Relaxed structures from a DFT study of V on Ta's site at the 1/2⟨111⟩ edge dislocation in Ta (Im-3m)

They can include metastable forms and reference structures, such as a clean host or a free molecule. Learned potentials proposed many of the starting structures, and made any amorphous part.

The defect in the dipole's cell (Ta413V), relaxed in PBEsol with the first 232 atoms held:
414
Lattice="32.7401 0 0 0.522 27.8847 -2.6796 0 0 8.0389" pbc="T T T"
Ta 11.855 17.828 -1.352
Ta 14.636 17.769 -1.359
Ta 6.124 22.392 -1.351
Ta 14.77 22.425 -1.352
Ta 9.01 22.459 -1.354
Ta 11.891 22.471 -1.352
Ta 3.021 26.77 -1.357
Ta 6.016 26.922 -1.368
Ta 8.977 27.024 -1.365
Ta 6.289 17.736 -1.341
Ta 9.064 17.816 -1.35
Ta 11.919 27.045 -1.347
Ta 14.866 26.98 -1.337
Ta 6.184 5.792 -0.051
Ta 9.29 5.956 -0.074
Ta 5.526 10.532 -0.064
Ta 8.22 10.731 -0.057
Ta 0.45 1.016 0.001
Ta 18.372 1.148 -0.014
Ta 3.452 1.175 -0.011
Ta 6.456 1.334 -0.024
Ta 15.372 1.312 -0.002
Ta 9.433 1.44 -0.022
Ta 12.394 1.43 0
Ta 24.4 5.441 -0.013
Ta 27.278 5.415 -0.011
Ta 30.16 5.448 -0.01
Ta 0.31 5.53 -0.017
Ta 21.514 5.519 -0.007
Ta 3.221 5.647 -0.031
Ta 18.609 5.633 0.006
Ta 15.654 5.775 0.022
Ta 2.827 10.346 -0.049
Ta 18.999 10.337 0.022
Ta 16.301 10.52 0.037
Ta 13.612 10.721 0.035
Ta 10.917 10.816 -0.008
Ta 5.425 15.317 -0.012
Ta 8.166 15.443 -0.017
Ta 13.68 15.44 -0.005
Ta 10.923 15.487 -0.01
Ta 5.278 20.05 0.007
Ta 8.097 20.133 -0.005
Ta 13.757 20.134 -0.019
Ta 10.927 20.164 -0.012
Ta 5.075 24.625 -0.025
Ta 8.014 24.724 -0.022
Ta 13.852 24.733 -0.004
Ta 10.933 24.766 -0.014
Ta 12.561 5.95 0.053
Ta 7.46 8.271 1.176
Ta 10.058 8.4 1.231
Ta 26.304 3.124 1.326
Ta 29.222 3.143 1.336
Ta 23.382 3.18 1.318
Ta 32.152 3.226 1.341
Ta 20.44 3.291 1.316
Ta 2.375 3.358 1.334
Ta 17.459 3.445 1.331
Ta 5.379 3.523 1.317
Ta 14.437 3.62 1.349
Ta 8.407 3.675 1.308
Ta 11.422 3.705 1.332
Ta 26.337 7.727 1.329
Ta 29.168 7.74 1.324
Ta 23.509 7.775 1.338
Ta 31.992 7.807 1.313
Ta 2.052 7.918 1.29
Ta 4.8 8.064 1.252
Ta 4.556 12.866 1.307
Ta 7.261 13.045 1.297
Ta 10 13.134 1.318
Ta 7.211 17.77 1.335
Ta 9.994 17.827 1.328
Ta 12.784 17.816 1.326
Ta 7.087 22.419 1.327
Ta 9.971 22.469 1.326
Ta 12.85 22.462 1.329
Ta 4.022 26.824 1.318
Ta 15.854 26.941 1.343
Ta 7.006 26.964 1.311
Ta 9.959 27.041 1.319
Ta 12.899 27.032 1.338
Ta 20.7 7.869 1.353
Ta 17.931 8 1.388
Ta 15.235 8.176 1.435
Ta 15.479 12.982 1.357
Ta 12.756 13.113 1.352
Ta 12.629 8.385 1.503
Ta 4.202 5.692 2.644
Ta 7.202 5.856 2.614
Ta 10.363 5.958 2.646
Ta 1.011 10.242 2.645
Ta 3.728 10.404 2.624
Ta 6.424 10.602 2.617
Ta 9.121 10.777 2.63
Ta 1.449 1.067 2.677
Ta 19.371 1.094 2.661
Ta 4.454 1.229 2.664
Ta 16.371 1.258 2.674
Ta 7.45 1.376 2.654
Ta 13.385 1.398 2.68
Ta 10.42 1.453 2.664
Ta 25.359 5.426 2.667
Ta 28.238 5.42 2.67
Ta 22.477 5.488 2.669
Ta 31.122 5.47 2.668
Ta 1.277 5.566 2.659
Ta 19.581 5.592 2.681
Ta 16.645 5.724 2.694
Ta 13.601 5.907 2.734
Ta 17.199 10.456 2.713
Ta 14.51 10.66 2.716
Ta 11.815 10.803 2.696
Ta 6.336 15.366 2.664
Ta 14.595 15.405 2.675
Ta 9.084 15.467 2.664
Ta 11.843 15.481 2.672
Ta 6.216 20.083 2.682
Ta 9.04 20.15 2.671
Ta 14.699 20.112 2.657
Ta 11.871 20.161 2.666
Ta 6.058 24.664 2.655
Ta 8.988 24.746 2.66
Ta 14.828 24.707 2.678
Ta 11.906 24.763 2.67
Ta 8.321 8.349 3.827
Ta 5.696 8.124 3.917
Ta 27.276 3.122 4.009
Ta 21.424 3.248 3.995
Ta 24.357 3.154 4
Ta 30.196 3.165 4.017
Ta 0.395 3.265 4.02
Ta 3.371 3.411 4.008
Ta 18.457 3.39 4.005
Ta 6.389 3.582 3.99
Ta 15.448 3.561 4.022
Ta 9.412 3.696 3.997
Ta 12.428 3.689 4.02
Ta 27.281 7.724 4.008
Ta 0.189 7.84 3.988
Ta 21.633 7.833 4.026
Ta 24.45 7.754 4.015
Ta 30.111 7.757 4.001
Ta 2.975 7.963 3.957
Ta 10.906 8.393 4.021
Ta 5.456 12.93 3.983
Ta 16.379 12.921 4.033
Ta 8.17 13.087 3.979
Ta 10.92 13.139 4.009
Ta 13.668 13.081 4.038
Ta 5.37 17.695 4.024
Ta 8.136 17.797 4.011
Ta 10.925 17.831 4.008
Ta 13.711 17.797 4.004
Ta 5.159 22.36 4.012
Ta 8.049 22.442 4.005
Ta 13.809 22.446 4.009
Ta 10.931 22.473 4.006
Ta 5.021 26.875 3.994
Ta 16.845 26.896 4.022
Ta 7.993 26.998 3.992
Ta 10.939 27.048 4.005
Ta 13.882 27.01 4.021
Ta 18.849 7.953 4.055
Ta 16.126 8.109 4.093
Ta 13.497 8.335 4.184
Ta 17.372 1.202 5.349
Ta 5.456 1.284 5.339
Ta 8.444 1.413 5.335
Ta 26.318 5.417 5.347
Ta 29.198 5.43 5.35
Ta 23.439 5.462 5.347
Ta 32.085 5.498 5.346
Ta 2.246 5.605 5.333
Ta 5.189 5.74 5.317
Ta 8.249 5.922 5.276
Ta 1.921 10.292 5.318
Ta 4.627 10.466 5.299
Ta 7.32 10.672 5.3
Ta 10.018 10.806 5.327
Ta 7.25 15.409 5.342
Ta 10.004 15.482 5.346
Ta 12.814 20.15 5.343
Ta 9.983 20.16 5.349
Ta 4.088 24.581 5.337
Ta 7.038 24.697 5.336
Ta 9.961 24.76 5.342
Ta 2.45 1.121 5.352
Ta 11.407 1.449 5.353
Ta 14.378 1.357 5.36
Ta 20.549 5.554 5.356
Ta 17.63 5.677 5.368
Ta 14.644 5.837 5.394
Ta 11.507 5.959 5.377
Ta 18.097 10.394 5.388
Ta 15.404 10.589 5.397
Ta 12.712 10.77 5.39
Ta 4.518 15.263 5.351
Ta 15.508 15.362 5.352
Ta 12.762 15.465 5.354
Ta 7.156 20.11 5.358
Ta 15.805 24.675 5.359
Ta 12.879 24.753 5.352
Ta 9.189 8.391 6.52
Ta 3.892 8.011 6.624
Ta 6.586 8.191 6.572
Ta 25.331 3.135 6.682
Ta 28.249 3.129 6.692
Ta 22.405 3.211 6.675
Ta 31.172 3.193 6.699
Ta 1.382 3.31 6.697
Ta 19.451 3.338 6.679
Ta 4.373 3.466 6.682
Ta 16.456 3.501 6.696
Ta 7.401 3.637 6.664
Ta 10.419 3.708 6.684
Ta 13.432 3.663 6.708
Ta 25.393 7.737 6.691
Ta 28.225 7.728 6.686
Ta 22.569 7.802 6.701
Ta 31.052 7.78 6.677
Ta 1.123 7.877 6.66
Ta 19.771 7.909 6.722
Ta 3.656 12.804 6.67
Ta 6.357 12.991 6.659
Ta 14.575 13.037 6.719
Ta 9.083 13.117 6.666
Ta 11.839 13.132 6.7
Ta 17.023 8.051 6.76
Ta 14.357 8.252 6.83
Ta 11.758 8.401 6.805
Ta 25.505 17.142 -1.402
Ta 22.816 17.313 -1.399
Ta 20.124 17.502 -1.391
Ta 17.398 17.653 -1.372
Ta 26.671 21.849 -1.415
Ta 23.566 22.053 -1.38
Ta 20.587 22.202 -1.369
Ta 17.664 22.329 -1.357
Ta 26.799 26.424 -1.356
Ta 23.839 26.521 -1.362
Ta 20.843 26.68 -1.352
Ta 28.185 17.08 -1.338
Ta 30.875 17.231 -1.311
Ta 0.827 17.432 -1.309
Ta 3.541 17.6 -1.325
Ta 29.965 21.967 -1.297
Ta 33.022 22.147 -1.329
Ta 3.222 22.283 -1.341
Ta 29.759 26.47 -1.341
Ta 32.752 26.605 -1.345
Ta 17.842 26.844 -1.34
Ta 24.721 19.566 -0.166
Ta 22.097 19.782 -0.088
Ta 19.369 19.934 -0.054
Ta 27.269 0.835 -0.009
Ta 24.33 0.872 -0.024
Ta 30.215 0.89 0.003
Ta 21.368 0.987 -0.026
Ta 24.495 10.092 -0.008
Ta 27.282 10.058 -0.012
Ta 30.071 10.095 -0.016
Ta 21.731 10.193 0.005
Ta 32.836 10.197 -0.029
Ta 27.286 14.747 -0.011
Ta 24.541 14.813 -0.042
Ta 30.034 14.808 0.015
Ta 21.831 14.971 -0.032
Ta 32.747 14.968 0.01
Ta 2.708 15.15 0
Ta 19.132 15.15 -0.023
Ta 16.42 15.314 -0.01
Ta 27.284 19.463 -0.045
Ta 2.484 19.927 0.031
Ta 16.58 20.052 -0.029
Ta 25.786 24.172 -0.026
Ta 28.796 24.185 -0.005
Ta 22.77 24.323 -0.018
Ta 31.822 24.306 0
Ta 2.1 24.479 -0.016
Ta 19.759 24.493 -0.005
Ta 16.788 24.637 0.002
Ta 29.862 19.548 0.144
Ta 32.492 19.771 0.062
Ta 26.364 12.406 1.324
Ta 29.123 12.425 1.331
Ta 23.61 12.484 1.322
Ta 31.87 12.529 1.33
Ta 20.884 12.629 1.332
Ta 1.852 12.689 1.318
Ta 18.18 12.8 1.346
Ta 26.391 17.078 1.303
Ta 23.702 17.233 1.285
Ta 21.015 17.435 1.289
Ta 18.309 17.604 1.304
Ta 4.451 17.65 1.35
Ta 15.561 17.736 1.317
Ta 27.841 21.92 1.327
Ta 24.613 21.978 1.289
Ta 1.266 22.197 1.345
Ta 21.572 22.16 1.314
Ta 4.191 22.322 1.335
Ta 18.633 22.292 1.321
Ta 15.734 22.397 1.327
Ta 27.785 26.427 1.33
Ta 24.828 26.479 1.318
Ta 30.759 26.513 1.339
Ta 21.841 26.626 1.323
Ta 1.017 26.661 1.33
Ta 18.841 26.79 1.335
Ta 29.077 17.121 1.363
Ta 31.771 17.299 1.374
Ta 1.729 17.492 1.368
Ta 31.006 22.036 1.37
Ta 25.58 19.473 2.537
Ta 25.451 14.774 2.645
Ta 22.729 14.908 2.644
Ta 22.987 19.715 2.583
Ta 20.287 19.886 2.622
Ta 17.513 20.016 2.648
Ta 28.249 0.843 2.676
Ta 22.359 0.942 2.652
Ta 25.311 0.851 2.659
Ta 31.203 0.925 2.683
Ta 25.423 10.073 2.669
Ta 28.213 10.063 2.667
Ta 30.996 10.123 2.66
Ta 22.649 10.153 2.68
Ta 19.905 10.286 2.695
Ta 28.204 14.763 2.681
Ta 30.939 14.854 2.696
Ta 0.904 15.032 2.687
Ta 20.028 15.09 2.654
Ta 3.609 15.208 2.676
Ta 17.324 15.262 2.667
Ta 0.653 19.831 2.736
Ta 3.408 19.972 2.702
Ta 26.795 24.161 2.667
Ta 29.804 24.215 2.68
Ta 23.779 24.259 2.656
Ta 20.754 24.438 2.67
Ta 32.832 24.369 2.673
Ta 3.095 24.532 2.66
Ta 17.772 24.594 2.682
Ta 28.126 19.502 2.762
Ta 30.722 19.63 2.806
Ta 24.527 12.45 4.002
Ta 27.284 12.404 4.006
Ta 30.04 12.451 4.011
Ta 21.79 12.577 4.008
Ta 32.779 12.58 4.007
Ta 2.753 12.748 3.994
Ta 19.08 12.742 4.023
Ta 27.275 17.101 4.017
Ta 24.596 17.165 3.971
Ta 21.914 17.373 3.967
Ta 2.631 17.551 4.043
Ta 19.216 17.553 3.979
Ta 16.479 17.695 3.993
Ta 25.729 21.876 3.962
Ta 28.957 21.943 4.045
Ta 22.568 22.107 3.986
Ta 32.025 22.097 4.039
Ta 2.246 22.24 4.023
Ta 19.603 22.248 3.996
Ta 16.697 22.365 4.006
Ta 25.818 26.443 3.999
Ta 28.772 26.442 4.018
Ta 22.846 26.566 3.999
Ta 31.753 26.556 4.018
Ta 2.019 26.716 4.006
Ta 19.842 26.734 4.012
Ta 29.969 17.179 4.051
Ta 32.662 17.375 4.058
V 26.435 19.409 5.237
Ta 23.969 19.657 5.225
Ta 26.291 0.838 5.344
Ta 23.346 0.902 5.333
Ta 20.371 1.038 5.337
Ta 26.352 10.062 5.348
Ta 29.143 10.075 5.345
Ta 31.918 10.157 5.335
Ta 26.368 14.76 5.335
Ta 23.634 14.855 5.321
Ta 20.932 15.035 5.331
Ta 18.229 15.208 5.341
Ta 21.235 19.84 5.281
Ta 18.453 19.977 5.317
Ta 15.643 20.083 5.335
Ta 24.792 24.198 5.326
Ta 1.098 24.424 5.349
Ta 21.763 24.378 5.343
Ta 29.231 0.863 5.361
Ta 32.194 0.967 5.363
Ta 23.571 10.12 5.355
Ta 20.816 10.238 5.369
Ta 29.122 14.777 5.366
Ta 31.843 14.91 5.373
Ta 1.805 15.094 5.362
Ta 1.549 19.882 5.404
Ta 4.337 20.012 5.373
Ta 27.788 24.154 5.357
Ta 30.806 24.251 5.366
Ta 18.762 24.544 5.358
Ta 28.887 19.524 5.494
Ta 31.554 19.712 5.451
Ta 25.444 12.424 6.682
Ta 28.203 12.408 6.688
Ta 22.699 12.529 6.685
Ta 30.957 12.486 6.691
Ta 0.948 12.633 6.682
Ta 19.982 12.685 6.697
Ta 17.281 12.86 6.708

The defect in the dipole's cell (Ta413V), relaxed in PBEsol with the first 233 atoms held:
414
Lattice="32.7401 0 0 0.522 27.8847 -2.6796 0 0 8.0389" pbc="T T T"
Ta 11.855 17.828 -1.352
Ta 6.124 22.392 -1.351
Ta 9.01 22.459 -1.354
Ta 11.891 22.471 -1.352
Ta 3.021 26.77 -1.357
Ta 6.016 26.922 -1.368
Ta 8.977 27.024 -1.365
Ta 6.289 17.736 -1.341
Ta 9.064 17.816 -1.35
Ta 11.919 27.045 -1.347
Ta 14.866 26.98 -1.337
Ta 6.184 5.792 -0.051
Ta 9.29 5.956 -0.074
Ta 5.526 10.532 -0.064
Ta 8.22 10.731 -0.057
Ta 0.45 1.016 0.001
Ta 18.372 1.148 -0.014
Ta 3.452 1.175 -0.011
Ta 6.456 1.334 -0.024
Ta 15.372 1.312 -0.002
Ta 9.433 1.44 -0.022
Ta 12.394 1.43 0
Ta 24.4 5.441 -0.013
Ta 27.278 5.415 -0.011
Ta 30.16 5.448 -0.01
Ta 0.31 5.53 -0.017
Ta 21.514 5.519 -0.007
Ta 3.221 5.647 -0.031
Ta 18.609 5.633 0.006
Ta 15.654 5.775 0.022
Ta 32.836 10.195 -0.029
Ta 2.827 10.346 -0.049
Ta 16.301 10.52 0.037
Ta 13.612 10.721 0.035
Ta 10.917 10.816 -0.008
Ta 5.425 15.317 -0.012
Ta 8.166 15.443 -0.017
Ta 13.68 15.44 -0.005
Ta 10.923 15.487 -0.01
Ta 5.278 20.05 0.007
Ta 8.097 20.133 -0.005
Ta 13.757 20.134 -0.019
Ta 10.927 20.164 -0.012
Ta 5.075 24.625 -0.025
Ta 8.014 24.724 -0.022
Ta 13.852 24.733 -0.004
Ta 10.933 24.766 -0.014
Ta 12.561 5.95 0.053
Ta 7.46 8.271 1.176
Ta 10.058 8.4 1.231
Ta 26.304 3.124 1.326
Ta 29.222 3.143 1.336
Ta 23.382 3.18 1.318
Ta 32.152 3.226 1.341
Ta 20.44 3.291 1.316
Ta 2.375 3.358 1.334
Ta 17.459 3.445 1.331
Ta 5.379 3.523 1.317
Ta 14.437 3.62 1.349
Ta 8.407 3.675 1.308
Ta 11.422 3.705 1.332
Ta 26.337 7.727 1.329
Ta 29.168 7.74 1.324
Ta 23.509 7.775 1.338
Ta 31.992 7.807 1.313
Ta 2.052 7.918 1.29
Ta 4.8 8.064 1.252
Ta 4.556 12.866 1.307
Ta 7.261 13.045 1.297
Ta 10 13.134 1.318
Ta 7.211 17.77 1.335
Ta 9.994 17.827 1.328
Ta 12.784 17.816 1.326
Ta 4.193 22.325 1.336
Ta 7.087 22.419 1.327
Ta 9.971 22.469 1.326
Ta 12.85 22.462 1.329
Ta 4.022 26.824 1.318
Ta 15.854 26.941 1.343
Ta 7.006 26.964 1.311
Ta 9.959 27.041 1.319
Ta 12.899 27.032 1.338
Ta 20.7 7.869 1.353
Ta 17.931 8 1.388
Ta 15.235 8.176 1.435
Ta 15.479 12.982 1.357
Ta 12.756 13.113 1.352
Ta 4.455 17.65 1.35
Ta 12.629 8.385 1.503
Ta 4.202 5.692 2.644
Ta 7.202 5.856 2.614
Ta 10.363 5.958 2.646
Ta 1.011 10.242 2.645
Ta 3.728 10.404 2.624
Ta 6.424 10.602 2.617
Ta 9.121 10.777 2.63
Ta 1.449 1.067 2.677
Ta 4.454 1.229 2.664
Ta 16.371 1.258 2.674
Ta 7.45 1.376 2.654
Ta 13.385 1.398 2.68
Ta 10.42 1.453 2.664
Ta 25.359 5.426 2.667
Ta 28.238 5.42 2.67
Ta 22.477 5.488 2.669
Ta 31.122 5.47 2.668
Ta 1.277 5.566 2.659
Ta 19.581 5.592 2.681
Ta 16.645 5.724 2.694
Ta 13.601 5.907 2.734
Ta 17.199 10.456 2.713
Ta 14.51 10.66 2.716
Ta 11.815 10.803 2.696
Ta 3.613 15.205 2.676
Ta 6.336 15.366 2.664
Ta 14.595 15.405 2.675
Ta 9.084 15.467 2.664
Ta 11.843 15.481 2.672
Ta 6.216 20.083 2.682
Ta 9.04 20.15 2.671
Ta 11.871 20.161 2.666
Ta 3.096 24.533 2.661
Ta 6.058 24.664 2.655
Ta 8.988 24.746 2.66
Ta 14.828 24.707 2.678
Ta 11.906 24.763 2.67
Ta 8.321 8.349 3.827
Ta 5.696 8.124 3.917
Ta 27.276 3.122 4.009
Ta 21.424 3.248 3.995
Ta 24.357 3.154 4
Ta 30.196 3.165 4.017
Ta 0.395 3.265 4.02
Ta 3.371 3.411 4.008
Ta 18.457 3.39 4.005
Ta 6.389 3.582 3.99
Ta 15.448 3.561 4.022
Ta 9.412 3.696 3.997
Ta 12.428 3.689 4.02
Ta 27.281 7.724 4.008
Ta 0.189 7.84 3.988
Ta 21.633 7.833 4.026
Ta 24.45 7.754 4.015
Ta 30.111 7.757 4.001
Ta 2.975 7.963 3.957
Ta 10.906 8.393 4.021
Ta 2.755 12.745 3.994
Ta 5.456 12.93 3.983
Ta 8.17 13.087 3.979
Ta 10.92 13.139 4.009
Ta 13.668 13.081 4.038
Ta 5.37 17.695 4.024
Ta 8.136 17.797 4.011
Ta 10.925 17.831 4.008
Ta 13.711 17.797 4.004
Ta 5.159 22.36 4.012
Ta 8.049 22.442 4.005
Ta 13.809 22.446 4.009
Ta 10.931 22.473 4.006
Ta 2.019 26.716 4.007
Ta 5.021 26.875 3.994
Ta 16.845 26.896 4.022
Ta 7.993 26.998 3.992
Ta 10.939 27.048 4.005
Ta 13.882 27.01 4.021
Ta 18.849 7.953 4.055
Ta 16.126 8.109 4.093
Ta 13.497 8.335 4.184
Ta 17.372 1.202 5.349
Ta 5.456 1.284 5.339
Ta 8.444 1.413 5.335
Ta 26.318 5.417 5.347
Ta 29.198 5.43 5.35
Ta 23.439 5.462 5.347
Ta 32.085 5.498 5.346
Ta 2.246 5.605 5.333
Ta 5.189 5.74 5.317
Ta 8.249 5.922 5.276
Ta 1.921 10.292 5.318
Ta 4.627 10.466 5.299
Ta 7.32 10.672 5.3
Ta 10.018 10.806 5.327
Ta 7.25 15.409 5.342
Ta 10.004 15.482 5.346
Ta 12.814 20.15 5.343
Ta 9.983 20.16 5.349
Ta 4.088 24.581 5.337
Ta 7.038 24.697 5.336
Ta 9.961 24.76 5.342
Ta 32.195 0.968 5.363
Ta 2.45 1.121 5.352
Ta 11.407 1.449 5.353
Ta 14.378 1.357 5.36
Ta 20.549 5.554 5.356
Ta 17.63 5.677 5.368
Ta 14.644 5.837 5.394
Ta 11.507 5.959 5.377
Ta 18.097 10.394 5.388
Ta 15.404 10.589 5.397
Ta 12.712 10.77 5.39
Ta 4.518 15.263 5.351
Ta 12.762 15.465 5.354
Ta 4.345 20.013 5.374
Ta 7.156 20.11 5.358
Ta 12.879 24.753 5.352
Ta 9.189 8.391 6.52
Ta 3.892 8.011 6.624
Ta 6.586 8.191 6.572
Ta 25.331 3.135 6.682
Ta 28.249 3.129 6.692
Ta 22.405 3.211 6.675
Ta 31.172 3.193 6.699
Ta 1.382 3.31 6.697
Ta 19.451 3.338 6.679
Ta 4.373 3.466 6.682
Ta 16.456 3.501 6.696
Ta 7.401 3.637 6.664
Ta 10.419 3.708 6.684
Ta 13.432 3.663 6.708
Ta 25.393 7.737 6.691
Ta 28.225 7.728 6.686
Ta 22.569 7.802 6.701
Ta 31.052 7.78 6.677
Ta 1.123 7.877 6.66
Ta 19.771 7.909 6.722
Ta 3.656 12.804 6.67
Ta 6.357 12.991 6.659
Ta 14.575 13.037 6.719
Ta 9.083 13.117 6.666
Ta 11.839 13.132 6.7
Ta 17.023 8.051 6.76
Ta 14.357 8.252 6.83
Ta 11.758 8.401 6.805
Ta 25.491 17.111 -1.388
Ta 22.803 17.296 -1.397
Ta 20.114 17.494 -1.388
Ta 17.396 17.653 -1.371
Ta 14.639 17.77 -1.358
Ta 26.708 21.92 -1.388
Ta 23.584 22.041 -1.382
Ta 20.592 22.206 -1.365
Ta 17.667 22.331 -1.356
Ta 14.773 22.424 -1.35
Ta 26.8 26.43 -1.357
Ta 23.837 26.519 -1.364
Ta 20.843 26.679 -1.354
Ta 28.177 17.088 -1.325
Ta 30.872 17.233 -1.305
Ta 0.827 17.433 -1.305
Ta 3.54 17.601 -1.324
Ta 29.971 21.972 -1.287
Ta 33.023 22.15 -1.327
Ta 3.224 22.283 -1.34
Ta 29.767 26.477 -1.34
Ta 32.756 26.608 -1.345
Ta 17.844 26.844 -1.341
Ta 24.704 19.521 -0.143
Ta 22.092 19.776 -0.084
Ta 27.269 0.837 -0.009
Ta 24.329 0.873 -0.025
Ta 30.216 0.892 0.002
Ta 21.368 0.986 -0.027
Ta 24.496 10.091 -0.008
Ta 27.283 10.058 -0.011
Ta 30.071 10.096 -0.015
Ta 21.731 10.191 0.005
Ta 18.999 10.338 0.023
Ta 24.539 14.805 -0.039
Ta 27.285 14.757 -0.006
Ta 30.031 14.81 0.018
Ta 21.826 14.964 -0.033
Ta 32.743 14.972 0.012
Ta 19.126 15.148 -0.023
Ta 2.706 15.15 0.001
Ta 16.418 15.314 -0.01
Ta 27.268 19.508 -0.006
Ta 2.483 19.926 0.034
Ta 19.367 19.933 -0.049
Ta 16.579 20.054 -0.027
Ta 25.794 24.182 -0.02
Ta 28.803 24.192 -0.004
Ta 22.775 24.314 -0.021
Ta 31.828 24.313 0
Ta 2.101 24.48 -0.015
Ta 19.761 24.492 -0.006
Ta 16.789 24.637 0.003
Ta 32.49 19.775 0.07
Ta 29.852 19.554 0.162
Ta 26.364 12.409 1.325
Ta 29.123 12.426 1.333
Ta 23.612 12.483 1.323
Ta 31.869 12.531 1.331
Ta 20.884 12.627 1.333
Ta 1.851 12.69 1.319
Ta 18.179 12.799 1.347
Ta 26.374 17.116 1.32
Ta 23.697 17.221 1.288
Ta 21.012 17.433 1.289
Ta 18.306 17.605 1.304
Ta 15.559 17.736 1.318
Ta 24.677 21.928 1.27
Ta 27.911 21.929 1.348
Ta 1.269 22.195 1.349
Ta 21.583 22.154 1.31
Ta 18.634 22.29 1.319
Ta 15.735 22.398 1.328
Ta 27.788 26.429 1.333
Ta 24.829 26.475 1.318
Ta 30.76 26.516 1.341
Ta 21.847 26.619 1.322
Ta 1.019 26.663 1.331
Ta 18.844 26.788 1.335
Ta 29.064 17.128 1.37
Ta 31.761 17.311 1.381
Ta 1.726 17.495 1.371
Ta 31.023 22.043 1.372
V 25.546 19.437 2.503
Ta 25.451 14.778 2.647
Ta 22.729 14.905 2.643
Ta 23.07 19.715 2.569
Ta 20.315 19.889 2.61
Ta 17.521 20.018 2.646
Ta 23.794 24.241 2.646
Ta 28.249 0.846 2.678
Ta 22.359 0.94 2.652
Ta 25.31 0.851 2.659
Ta 31.203 0.926 2.684
Ta 19.373 1.092 2.661
Ta 25.423 10.072 2.67
Ta 28.214 10.063 2.668
Ta 30.996 10.123 2.66
Ta 22.65 10.152 2.68
Ta 19.906 10.286 2.696
Ta 28.205 14.757 2.679
Ta 30.94 14.857 2.698
Ta 0.904 15.035 2.687
Ta 20.029 15.092 2.654
Ta 17.324 15.263 2.666
Ta 0.633 19.831 2.737
Ta 3.404 19.971 2.703
Ta 14.703 20.112 2.658
Ta 26.796 24.161 2.671
Ta 29.807 24.213 2.689
Ta 20.765 24.432 2.666
Ta 32.836 24.37 2.676
Ta 17.776 24.592 2.681
Ta 28.004 19.498 2.773
Ta 30.66 19.646 2.806
Ta 25.669 21.863 3.91
Ta 24.527 12.448 4.002
Ta 27.284 12.403 4.008
Ta 30.042 12.451 4.014
Ta 21.79 12.574 4.008
Ta 32.781 12.581 4.007
Ta 19.08 12.741 4.022
Ta 16.38 12.923 4.033
Ta 27.282 17.064 4.006
Ta 24.599 17.186 3.952
Ta 29.974 17.174 4.049
Ta 21.914 17.372 3.961
Ta 2.632 17.548 4.042
Ta 19.217 17.556 3.973
Ta 16.481 17.698 3.992
Ta 22.575 22.103 3.98
Ta 32.032 22.1 4.038
Ta 2.25 22.24 4.024
Ta 19.613 22.246 3.991
Ta 16.701 22.365 4.005
Ta 25.815 26.443 3.998
Ta 28.773 26.445 4.018
Ta 22.848 26.564 3.997
Ta 31.754 26.556 4.019
Ta 19.845 26.732 4.01
Ta 32.665 17.371 4.056
Ta 28.934 21.927 4.065
Ta 26.421 19.461 5.223
Ta 23.849 19.636 5.219
Ta 26.289 0.838 5.344
Ta 23.345 0.901 5.333
Ta 20.372 1.036 5.336
Ta 26.352 10.061 5.348
Ta 29.144 10.075 5.346
Ta 31.918 10.157 5.335
Ta 26.366 14.753 5.341
Ta 23.632 14.853 5.317
Ta 20.929 15.029 5.33
Ta 18.229 15.206 5.341
Ta 21.195 19.836 5.278
Ta 18.445 19.978 5.315
Ta 15.643 20.085 5.334
Ta 24.791 24.199 5.325
Ta 1.102 24.425 5.35
Ta 21.769 24.377 5.342
Ta 29.231 0.865 5.36
Ta 23.571 10.118 5.355
Ta 20.816 10.237 5.37
Ta 29.122 14.777 5.371
Ta 31.845 14.91 5.375
Ta 1.807 15.092 5.363
Ta 15.51 15.363 5.352
Ta 31.594 19.71 5.443
Ta 1.563 19.88 5.403
Ta 27.795 24.173 5.35
Ta 30.814 24.253 5.367
Ta 18.769 24.544 5.357
Ta 15.809 24.674 5.36
Ta 28.987 19.501 5.512
Ta 25.445 12.422 6.682
Ta 28.205 12.409 6.69
Ta 22.698 12.524 6.684
Ta 30.957 12.487 6.693
Ta 0.948 12.633 6.683
Ta 19.98 12.683 6.697
Ta 17.279 12.859 6.709
